{"compound": "tetragonal MgPt5Ga", "space_group": "P4/mmm, no. 123", "system": "neutral Pt vacancy defect (Vac(Pt)) (12-fold site), calculated in a cell of 28 atoms", "method": "N12", "DOS within ~0.4 eV of EF [states/eV per atom]": 0.673}
{"compound": "tetragonal Pd2Cu2InSn (1 0 0) surface", "space_group": "I4mm, no. 107", "system": "3.8 Å slab", "method": "DFT (r2SCAN)", "surface energy [J m⁻²]": 1.12}